Computed values

low-density a-InGaZnO4 model with ρ = 5.24 g·cm⁻³, O atom (bonded to 2 In and 1 Zn; to 2 In and 2 Zn without the defect; 2.71 Å from the defect) at interstitial H (charge -1; as a hydroxyl; nearest metals Ga at 2.4 Å, Zn at 2.5 Å, Ga at 2.6 Å, Zn at 2.6 Å and Zn at 3.0 Å)
functional: HSE06 on r²SCAN geometries
remark: such values missed their lab check; a learned potential made the glass; metals trap two of the electrons, and in HSE06 such forms are almost never as stable as charge +1; includes a lasting rearrangement of the glass
¹⁷O QCC (C_Q): 4.17 MHz